Simulation summary

optB88-vdW gives MoTaS2Se2 [P3m1, trigonal] (+1.5% isotropic strain within the (0001) plane) a calculated band gap of 0.00 eV.

PET-OMat-S (machine-learned potential) predicts that Al3PAsSb [P3m1, trigonal] has a lowest optical phonon at the zone centre (negative if imaginary) of 52.80 cm⁻¹.

r2SCAN predicts that A15 Nb3Si [Pm-3n, cubic] has a shear modulus (Hill average) of 79.30 GPa, a Young's modulus (Hill average) of 208.7 GPa, an elastic constant C11 of 312.8 GPa, an elastic constant C12 of 126.4 GPa, an elastic constant C44 of 71.19 GPa and a Poisson's ratio (Hill average) of 0.316.

PBEsol predicts that Ga2InP2As [P3m1, trigonal] has a mean electron effective mass of 0.06 electron masses.

TPSS gives PdNiGeSi [Pmn21] (+3% biaxial strain in the (001) plane) a volume of 14.5 Å³ per atom.

PBE predicts that GaAlIn6Te8 [Amm2, orthorhombic] has a volume of 33.0 Å³ per atom.

MACE-MPA-0 (machine-learned potential) gives Co6HfGe4Si2 [P-6m2, hexagonal] a lowest optical phonon at the zone centre (negative if imaginary) of -45.63 cm⁻¹.

r2SCAN gives In2NSb [P3m1] a density of 6.325 g/cm³, a mean distance to the nearest neighbour of 2.325 Å, a lattice constant a of 3.393 Å, a lattice constant c of 9.622 Å and a mean distance from the N site to its 4 nearest neighbours of 2.142 Å.

PET-OMat-S (machine-learned potential) gives Bi3Mg2Ba3 [P-4m2, tetragonal] (at a pressure of 6 GPa) a volume of 32.7 Å³ per atom.

HSE06 gives InSbSeTe2 [Cm, monoclinic] (with the lattice vectors of BiSbSeTe2) (remark: doubtful: the step to a band edge, which was taken from another method's bands, may not hold here) a calculated smallest direct gap of 0.646 eV.

MACE-MPA-0 (machine-learned potential) predicts that Sn3N4 [P31c, trigonal] has a lowest optical phonon at the zone centre (negative if imaginary) of 63.45 cm⁻¹.

MACE-MPA-0 (machine-learned potential) predicts that Zr2CaBaO6 [Imm2, orthorhombic] has a volume of 14.5 Å³ per atom.

PBEsol predicts that VHf [P-6m2, hexagonal] (at a pressure of 5 GPa) has a calculated band gap of 0.00 eV.

PBEsol predicts that KLaAu4O8 [I-4] (+1% biaxial strain in the (001) plane) has an energy relative to the unstrained cell of 1.069 meV/atom and a mean in-plane stress, positive in tension of 1.404 GPa.

PBEsol gives B2 AlCo [Pm-3m, cubic] a formation energy of -0.63 eV per atom. As measured, AlCo (Pm-3m) has a formation enthalpy of -108.4 kJ/mol, or -0.5616 eV/atom (B2).

PBE predicts that Y2TaNbO8 [Immm] has a longest distance from Ta to its first shell of neighbours of 2.057 Å.